Calculated properties

Calculations on a neutral missing iron atom (v_Fe) (next to 4 Fe, 7 Ni and 1 Pt) in Ni5PtFe6 [Cmmm, no. 65] (36-atom cell, from the pure elements) with optPBE-vdW (remark: doubtful: it includes the strain energy of another functional's geometry) yield a defect formation energy of 1.64 eV. With WC, we obtain for the InSc2N3 (010) surface [Pmmn, no. 59] (9.1 Å film) an electron affinity of 2.78 eV. With PBEsol+DMFT, we obtain for an yttrium dopant on a tin site (Y_Sn) in manganese distannide (MnSn2) [I4/mcm, no. 140] (1 in 16) a largest lasting moment of a d shell in the paramagnet of 3.269 μB and a largest instantaneous moment of a d shell of 3.475 μB. Calculations on the (311) surface plane of calcium fluoride (CaF2) [Fm-3m, no. 225] (9.8 Å film) with r²SCAN+D4 yield an electron affinity of 1.09 eV. With hybrid DFT (HSE06), we obtain for Ni5FeMn4 [C2/m, no. 12] a density of states within about 0.4 eV of the Fermi level of 0.205 states/eV per atom, a spin polarisation near the Fermi level of 9.05 % and a largest spin moment on one atom of 4.003 μB. Calculations on CoCu4Si2S7 [C2, no. 5] with r²SCANh (remark: not the ground state) yield a calculated band gap of 1.43 eV. Calculations on a neutral W vacancy (site 2 of 2) in TaW2MoSe8 [Cm] (24-atom cell, from the pure elements) with N12 (remark: doubtful: it includes the strain energy of another functional's geometry) yield a defect formation energy of 3.94 eV. Calculations on the RbFr2Sb (0001) surface [P6_3/mmc, no. 194] (12.0 Å film) with r²SCAN+D3(BJ) yield a calculated smallest direct gap of 0.562 eV.